optB86b-vdW on r²SCAN geometries gives vacancy-mediated gallium diffusion in RhAl (rhodium aluminide) (Pm-3m) (on Rh's site, paired with a vacancy of Rh) (remark: not checked against measurements) a solute-vacancy binding energy (positive if they attract) of 0.17 eV. optB86b-vdW on r²SCAN geometries gives vacancy-mediated tungsten diffusion in RuAl (ruthenium monoaluminide) (Pm-3m) (starting from W on Ru's site and a vacancy of Ru, whose lowest pair has W moved to Al's site) (remark: not checked against measurements; the host rearranges differently round the pair and the lone vacancy) a solute-vacancy binding energy (positive if they attract) of 0.70 eV.